According to transition-state theory with Eckart tunneling on CCSD(T)//ωB97X-D3(BJ), the vapor-phase conversion of WCl₅ and GeH₄ into WHCl₄ and GeH₃Cl by exchange of ligands (remark: not checked against measurements; strong spin-orbit coupling is left out; its basis overbinds saddles with such heavy atoms, so the barrier is probably too low) has a log₁₀[k∞(100 °C)/(cm³ molec⁻¹ s⁻¹)] of -23.4, a log₁₀[k∞(200 °C)/(cm³ molec⁻¹ s⁻¹)] of -21.2, a log₁₀[k∞(300 °C)/(cm³ molec⁻¹ s⁻¹)] of -19.8 and a log₁₀[k∞(400 °C)/(cm³ molec⁻¹ s⁻¹)] of -18.7.

At the r2SCAN level, an O atom (bonded to 4 In and 1 Zn; to 3 In and 1 Zn without the defect; 3.10 Å from the defect) at an O vacancy (charge 0; the missing O was bonded to 3 In and 1 Zn; nearest metals In at 1.6 Å, Zn at 1.8 Å, In at 2.0 Å, In at 2.9 Å and In at 3.7 Å) in amorphous indium zinc oxide with an atomic In:Zn ratio of 2:1 (remark: not checked against measurements; a learned potential made the glass; includes a lasting rearrangement of the glass; with the core hole its sign may differ) shows an initial-state ΔBE(O 1s) vs. the O mean in the defect-free film of 0.28 eV and an O 1s binding energy shift in the initial-state approximation, relative to the same atom without the defect of 0.40 eV.

At the r2SCAN+rVV10 level, the Mo(211) surface carrying 16.5 adsorbed bromine atoms per nm², with no termination before adsorption (0.97 nm² slab cell) (remark: a rebuilt layer, which a real surface needn't reach; from a provisional projection; r2SCAN+rVV10's magnetism here may be an artefact) shows an average ICOHP of the intact Mo–Mo back bonds before surface modification, for a lifted surface Mo that binds 4 added Br of -2.27 eV and an average ICOHP of the intact back bonds to Mo after modification, for a lifted surface Mo atom bonded to 4 added Br of -0.79 eV.

At the RPBE on r2SCAN geometries level, an extra Ti atom in amorphous Ru50Ti50 (relaxed from the largest voids, mean over sites) (remark: not checked against measurements; a learned potential made the glass) shows an incorporation energy with respect to bulk Ti of -0.45 eV and a saddle-point energy of the lowest-barrier hop relative to bulk Ti of 0.93 eV.

According to ωB97X-D3(BJ), the transition state of the gas-phase abstraction ScCp2Cl + CH3 → ScCp2 + CH3Cl (along the doublet reaction coordinate) has an imaginary frequency magnitude of 691 1/cm, a Sc–C bond length (additional bond between the reactants) of 3.82 Å, an order of the additional scandium-carbon bond between the two reacting species from Mayer analysis of 0.17, a Hirshfeld charge of the first reactant fragment of -0.03 e and a summed atomic spin populations Σρ_spin of the reactant 1 fragment of 0.63.

At the PBEsol ΔSCF on r2SCAN+rVV10 geometries level, a Cl atom (bonded to Zr, and to Ga of the surface; one of 2 alike) of intact adsorbed ZrCl4 on clean GaAs(110) (adsorbed at an areal density of 0.74/nm²) (remark: not checked against measurements) shows a Cl 2p3/2 BE shift (reference: Cl attached to Zr in ZrCl₄ vapor) of -2.19 eV.

According to PBEsol, the band of the C-C stretch of CH bonded to two C and Hf (mixed with the bend of CH bonded to two C and Hf; C-C stretch of CH3 bonded to C; the higher in wavenumber of 2 such; one mode per cell) at the reacting site after the step O-H* + Hf(MeCp)2Me(OMe) → O-Hf(MeCp)Me(OMe)* + MeCpH on SiO₂(101) (α-cristobalite, 4.9 single silanols/nm²) (1.6 nm² per periodic cell) (remark: not checked against measurements; the product may have lower forms; rough, from few k-points) has a sum of the two in-plane components of the infrared intensity per cell of 3.4 km/mol.

According to DLPNO-CCSD(T)/CBS//B3LYP-D4 plus ωB97M-V/SMD solvation, Si–Si bond rupture by NH₃ in an aqueous medium for silicon modeled as SiH₃-SiH₃ (direct mechanism with no adduct intermediate, 3 additional explicit waters, etchant concentration 1 mol/L) (remark: this method missed its lab check; no saddle was found, so a constrained structure stands in for it) has a relative free energy of TS2 at 25 °C (Si-O bond formation, separated reactants taken as zero) of 151.4 kJ/mol.

According to PBEsol + defect scattering theory, interstitial C next to a vacancy of V in VSi2 (P6222) (in a hole beside the vacant site) (remark: not checked against measurements; only the initial slope, as a whole at.% may add far less) has a direction-averaged residual resistivity per atomic percent in the dilute limit of 81.4 μΩ cm per at.%.

According to RPBE//rev-vdW-DF2, the reaction Rh(MeCp)(chd)(g) + 33/2 O3(g) → Rh(s) + C6H6(g) + 6 CO2(g) + 33/2 O2(g) + 9/2 H2O(g) (chd: 1,3-cyclohexadiene) (remark: this method missed its lab check, putting depositions too far uphill) has a ΔEel for the reaction of -58.85 eV, a Gibbs free energy change at 200 °C for gaseous reactants and products each at 1 bar of -65.87 eV, a Gibbs free energy change at 300 °C for gaseous reactants and products each at 1 bar of -67.39 eV and a Gibbs free energy change at 400 °C for gaseous reactants and products each at 1 bar of -68.87 eV.

According to r2SCAN+rVV10, a Cl atom (in ClMoO2; bonded to Mo) of the adsorbed product of the step MoO2Cl2 → MoO2Cl* + Cl* on clean Co(0001) (adsorbed at an areal density of 1.19/nm²) (remark: the product may have lower forms) has a bond length d(Cl-Mo) of 2.27 Å and a height along the surface normal, measured from the adsorbate-free slab's topmost heavy atom of 3.5 Å.

According to HSE06-D3(BJ)//r2SCAN+rVV10, the ligand transfer F* + TaCl5 → Cl* + TaFCl4, which hands Cl to a top La atom (originally bonded to 9 F) on (0001) facet of LaF₃ (1.33 nm² slab cell) (remark: r2SCAN+rVV10 missed its lab check on barriers; a higher saddle may lie on the way; a lower path may exist; other bonds change too; the saddle may be that of another motion) has an activation energy from the adsorbed state of 0.68 eV, a transition-state energy vs. reactants at infinite separation of -1.36 eV, a reverse barrier from the adsorbed products of 1.23 eV and an overall barrier including desorption (largest rise from any state to a later one) of 2.10 eV.

According to r2SCAN+rVV10, the band of the rock of CH2 bonded to two C (mixed with the rock of CH3 bonded to C; one mode per cell) at the reacting site after the step O-H* + Ru(EtCp)(dmpd) → O-Ru(EtCp)* + Hdmpd (dmpd = 2,4-dimethylpentadienyl) on hydroxylated monoclinic HfO2(-111), with 2.3 terminal OH and 2.3 bridging OH per nm² (1.3 nm² cell) (remark: the product may have lower forms) has a proportion of the band due to the named motion of 48 %.

According to r2SCAN, a hydroxyl's H at an O vacancy holding two H (charge +2) in amorphous mixed oxide of indium, gallium and zinc in the atomic proportions 2:1:1 (remark: such values missed their lab check, which had only other elements; a learned potential made the glass; some sites include a lasting rearrangement of the glass) has a ²H C_Q magnitude (mean of 8 sites) of 0.239 MHz, an unsigned quadrupolar coupling C_Q of the ²H nucleus, lowest value among 8 sites of 0.177 MHz, a magnitude of the ²H NQCC C_Q, highest of 8 sites of 0.290 MHz and a standard deviation (1σ) of the magnitude of the ²H quadrupolar coupling constant C_Q over 8 sites of 0.042 MHz.

According to DD-PBE0 on HSE06 geometries, a hafnium dopant on a gallium site in zinc-blende GaP (charge -1, spin 1, about C3v symmetry, nucleus: Ga with 4 P at 2.34 to 2.37 Å, 3.89 Å from the atom with the most spin, mean of 6 alike) has a Voronoi spin population of the atom of 0.031 electrons.

According to rev-vdW-DF2, the reaction Ir(MeCp)(cod)* → Ir(MeCp)* + cod* on Ir(211) precovered with 1.1 (MeCp) per nm² (1.82 nm² cell, cod: 1,5-cyclooctadiene) (remark: this method missed its lab check on clean surfaces' barriers; an adsorbate's ring lies on the surface, and has nearly left its metal; DFT didn't follow the whole path) has a transition-state energy relative to the adsorbed reactant of 0.81 eV.